Computed values

formula & symmetry & functional & remark & formation energy [eV per atom] \\
\hline
HfZrRuZn & I4/mmm, No. 139 & r²SCAN & - & -0.50 \\
ordered Cd0.25Zn0.75Te & Pmm2, No. 25 & PBEsol & - & -0.39 \\
Sc3HF2Br3I3 & Cm, No. 8 & HSE06+D3(BJ) & - & -2.23 \\
HfMoTi2N4 & Pmmm, No. 47 & r²SCAN+D3(BJ)-ATM & doubtful: it includes the strain energy of another functional's geometry & -1.54 \\
ordered In0.4Al0.6Sb & Imm2, No. 44 & PET-MAD-S 1.6 (machine-learned potential) & - & -0.25 \\
InGa4Sb5 & Imm2 & optB88-vdW & doubtful: it includes the strain energy of another functional's geometry & -0.12 \\
Mg4RhNi & I422, No. 97 & AM05 & doubtful: it includes the strain energy of another functional's geometry & -0.19 \\
AsPO4 & Cmcm, No. 63 & r²SCAN+D3(BJ) & - & -1.80 \\
Cs2InCl5 & I4mm & HSE06 & doubtful: it includes the strain energy of another functional's geometry & -1.74 \\
Ti3Mo2 & I4/mmm, No. 139 & r²SCAN & - & -0.03 \\
Si5Sn & I-4m2, No. 119 & WC & doubtful: it includes the strain energy of another functional's geometry & 0.09 \\
Ga2AlAsSe3 & Cm & MS2 & - & -0.62 \\